Computed values

| Compound | Space group | Case | Functional | Remark | Result | experiment |
|---|---|---|---|---|---|---|
| Si-XII | - | - | DFT-PBEsol | - | incompressibility 86 GPa | bulk modulus = 108 GPa (Si-XII (r8), pressure derivative fixed at 5, compression) |
| ordered Hf0.6Zr0.4S2 | - | two-dimensional structure | DFT-r2SCAN | - | E_vac − E_VBM 6.76 eV | - |
| SrCuO2 | Cmcm | -1.5% biaxial strain in the (001) plane | DFT-PBE | doubtful | strain component in the direction normal to (001) 0.895 % | - |
| CdZnS2 | P-4m2 | - | mBJ+SOC | - | calculated lowest direct bandgap 2.901 eV | - |
| V | Im-3m | - | DFT-r2SCAN | - | incompressibility 198 GPa | bulk modulus = 155 GPa (bcc) |
| TiCaO2Se | Pmm2 | - | DFT-r2SCAN | - | calculated VBM–CBM gap 1.91 eV | - |
| TaTiHf2N4 | P2/m | - | DFT-PBE | - | density of electronic states g(E) within roughly 0.2 eV on either side of the Fermi level 0.389 states/eV per atom | - |
| ordered Sn0.25Si0.75O2 | C2/m | -3% biaxial strain in the (010) plane | DFT-PBE | - | atomic volume 8.7 Å^3/atom | - |
| Ru2W3Si10 | C2/m | - | PET-OMat-S (machine-learned potential) | - | incompressibility 194 GPa | - |
| GeSSe | I212121 | - | DFT (LDA) | doubtful: it relaxed to a cell whose proportions differ from the given one's by over 8% | hole effective mass m_h* harmonically averaged over directions 0.416 mₑ; modulus of rigidity (Hill average) 16.34 GPa; isotropic Young's modulus in the Voigt–Reuss–Hill (VRH) scheme 40.59 GPa; Hill-averaged Poisson ratio 0.242; polycrystalline longitudinal elastic wave velocity v_l 3.337 km/s | - |
| NaPt2S3 | R-3m | - | PET-OMAD-S (machine-learned potential) | - | lowest zone-center optical phonon frequency (negative if imaginary) 64.24 cm⁻¹ | - |
| Ca3AsBr3 | Pm-3m | - | DFT-r2SCAN | - | atomic volume 29.8 Å^3/atom | - |
| Cs2SiF6 | Fm-3m | at 2.5 GPa | DFT-r2SCAN | - | lowest zone-center optical phonon frequency (negative if imaginary) 82.74 cm⁻¹ | - |
| MnNa2Cl4 | Pbam | -3% uniaxial strain along [001] | DFT-PBE | doubtful | hole effective mass m_h* harmonically averaged over directions 3.056 mₑ | - |
| Hg2Ge2N3Cl3 | R3 | - | PBEsol+D3 | - | hole effective mass m_h* harmonically averaged over directions 0.881 mₑ | - |
| WPI | - | two-dimensional structure | DFT-PBEsol | - | density of electronic states g(E) within roughly 0.2 eV on either side of the Fermi level 0.588 states/eV per atom | - |
| GaInO3 | P63/mmc | +1.6% biaxial strain in the (0001) plane | PBE0@PBE | - | calculated lowest direct bandgap 3.618 eV | unstrained GaInO3 (β-Ga2O3 type, C2/m): band gap = 3.3 eV (approximate) |
| AlIn2N3 | P3m1 | +2% biaxial strain in the (0001) plane | HSE06@PBE | - | calculated VBM–CBM gap 1.23 eV | - |
| MoSi2C3 | P3m1 | - | DFT-PBEsol | - | calculated VBM–CBM gap 0.00 eV | - |
| LiCoTi2F11 | C2/m | - | PBE+U | - | cell length a 8.662 Å; unit cell dimension b 6.417 Å; cell length c 7.520 Å; lattice parameter β (conventional cell) 116.5 ° | - |
| CrVCl6 | - | two-dimensional structure | DFT-PBE | - | work function 5.82 eV | - |
| Mo3ZrC2N2 | P-3m1 | - | PET-OMAD-S (machine-learned potential) | - | modulus of rigidity (Hill average) 160.9 GPa; isotropic Young's modulus in the Voigt–Reuss–Hill (VRH) scheme 408.9 GPa; elastic modulus C11 455.0 GPa; elastic modulus C12 175.7 GPa; elastic modulus C13 209.9 GPa; elastic modulus C33 601.2 GPa | - |
| ordered Zr0.5Ti0.5N | R-3m | - | DFT-PBE | - | ρ 6.372 g/cm^3; avg. NN distance r_NN 2.194 Å; cell length a 3.141 Å; cell length c 15.29 Å; d_min(Ti–any atom) 2.170 Å | - |
| ordered Sn0.0625Ge0.0625Si0.875 | P-42m | +1.6% biaxial strain in the (001) plane | GLLB-SC | - | calculated VBM–CBM gap 0.52 eV | - |